Calculated properties

When the band of the antisymmetric Si-Cl stretch of Cl bonded to Si (one mode per cell) at the reacting site before the step O-SiHCl2* + H2O → O-SiHCl(OH)* + HCl (earlier: SiHCl3 binds at O-H and loses Cl as HCl) on amorphous SiO₂ with a surface OH density of 4.1 nm⁻² (A_cell = 1.5 nm²) is calculated with r2SCAN+rVV10 (remark: one small patch, and a learned potential made the glass), the average length of the stretching bonds is 2.037 Å and the interatomic force constant along the bond axis, from the Cartesian Hessian is 15.3 eV/Å². We ran r2SCAN+rVV10 on the band of the Si-N stretch of N bonded to two C and Si (mixed with the motion of the slab's own bonds; one mode per cell) at the reacting site after the step Si-H* + Hf(NEtMe)4 → Si-NEtMe* + HfH(NEtMe)3 on hydrogen-terminated silicon (100)-(2×1) with one hydrogen atom at each end of every dimer (A_cell = 1.2 nm²) (remark: the product may have lower forms) and found that its average length of the stretching bonds is 1.731 Å, its interatomic force constant along the bond axis, from the Cartesian Hessian is 20.1 eV/Å² and its portion of the band attributable to the stated motion is 38 %. When the band of the symmetric Hf-O stretch of O bonded to C and Hf (one mode per cell) at the reacting site after the step N-H* + Hf(OMe)4 → N-Hf(OMe)3* + MeOH on β-Si₃N₄(0001) with NH₂ and NH coverages of 6.0 and 6.0 nm⁻² (A_cell = 1.5 nm²) is calculated with rev-vdW-DF2 (remark: the product may have lower forms), the average length of the stretching bonds is 2.020 Å. When the band of the O-H stretch of weakly hydrogen-bonded OH bonded to two Al (2 modes per cell) at the reacting site after the step O-H* + O-MoF5* → (O)2MoF4* + HF (earlier: MoF6 binds at O-H and loses F as HF) on hydroxylated α-Al₂O₃(0001) (15.3 bridging OH/nm²) (A_cell = 1.4 nm²) is calculated with r2SCAN+rVV10 (remark: the product may have lower forms), the average length of the stretching bonds is 0.962 Å, the interatomic force constant along the bond axis, from the Cartesian Hessian is 49.2 eV/Å² and the hydrogen-bonding distance r(H···F) is 2.24 Å.